DFT results

DFT (r2SCAN) predicts that a Ga atom (bonded to 4 O; 2.23 Å from the defect) at interstitial H (charge -1; as a hydroxyl; nearest metals Ga at 2.2 Å, Zn at 2.4 Å, In at 2.7 Å, Ga at 2.8 Å and Zn at 2.9 Å) in reduced-density amorphous InGaZnO₄ (ρ = 5.53 g cm⁻³) (remark: such values missed their lab check; a learned potential made the glass; metals trap two of the electrons, and in HSE06 such forms are almost never as stable as charge +1; includes a lasting rearrangement of the glass; the sign means little, as η is near 1) has a quadrupole coupling C_Q of ⁷¹Ga of -15.3 MHz and a field-gradient asymmetry η of 0.95.